Computed values

According to r2SCAN, Hf2RhCu3 (space group P4mm) has an unscreened Drude ħω_p of 3.10 eV, a smallest principal value of unscreened ħω_p of 1.34 eV, a ħω of the lowest plasmon of 12.43 eV, a percentage of solar radiation absorbed by an opaque slab of 51 %, a luminous transmittance of a 10 nm thick film of 26 % and a width of the energy range where the principal components of Re ε differ in sign of 0.00 eV.
At the r2SCAN level, SrZnIn2 (space group Cmcm) shows an unscreened Drude ħω_p of 5.00 eV, a smallest principal value of unscreened ħω_p of 3.46 eV, a ħω of the lowest plasmon of 10.98 eV, a Q_LSP (−ε′/ε″) at 633 nm of 0.10, a percentage of solar radiation absorbed by an opaque slab of 39 % and a luminous transmittance of a 10 nm thick film of 26 %.
According to r2SCAN, Sc2Cu (space group Pnma) has an unscreened Drude ħω_p of 1.88 eV, a smallest principal value of unscreened ħω_p of 1.70 eV, a ħω of the lowest plasmon of 13.02 eV, a Q_LSP (−ε′/ε″) at 633 nm of 0.09, a percentage of solar radiation absorbed by an opaque slab of 47 % and a luminous transmittance of a 10 nm thick film of 33 %.
At the r2SCAN level, ScTi2Ir3 (space group P4/mmm) shows an unscreened Drude ħω_p of 3.94 eV, a smallest principal value of unscreened ħω_p of 3.55 eV, a ħω of the lowest plasmon of 12.46 eV, a percentage of solar radiation absorbed by an opaque slab of 44 %, a luminous transmittance of a 10 nm thick film of 15 % and a width of the energy range where the principal components of Re ε differ in sign of 0.00 eV.
According to r2SCAN, Hf2TiTaN (space group P4/mmm) has an unscreened Drude ħω_p of 4.37 eV, a smallest principal value of unscreened ħω_p of 4.31 eV, a ħω of the lowest plasmon of 19.04 eV, a percentage of solar radiation absorbed by an opaque slab of 43 %, a luminous transmittance of a 10 nm thick film of 22 % and a width of the energy range where the principal components of Re ε differ in sign of 0.00 eV.
According to r²SCAN+rVV10, Sr2MgAg3Bi4 (space group P-4m2) has an unscreened Drude ħω_p of 3.98 eV, a smallest principal value of unscreened ħω_p of 0.86 eV, a ħω of the lowest plasmon of 11.33 eV, a percentage of solar radiation absorbed by an opaque slab of 51 %, a luminous transmittance of a 10 nm thick film of 25 % and a width of the energy range where the principal components of Re ε differ in sign of 0.75 eV.
According to r2SCAN, LaY2In6 (space group P6/mmm) has an unscreened Drude ħω_p of 4.10 eV, a smallest principal value of unscreened ħω_p of 3.65 eV, a ħω of the lowest plasmon of 12.63 eV, a Q_LSP (−ε′/ε″) at 633 nm of 0.12, a percentage of solar radiation absorbed by an opaque slab of 39 % and a luminous transmittance of a 10 nm thick film of 20 %.
At the r2SCAN level, LaAuGe3 (space group I4mm) shows an unscreened Drude ħω_p of 5.22 eV, a smallest principal value of unscreened ħω_p of 2.87 eV, a ħω of the lowest plasmon of 13.72 eV, a Q_LSP (−ε′/ε″) at 633 nm of 0.23, a percentage of solar radiation absorbed by an opaque slab of 35 % and a luminous transmittance of a 10 nm thick film of 15 %.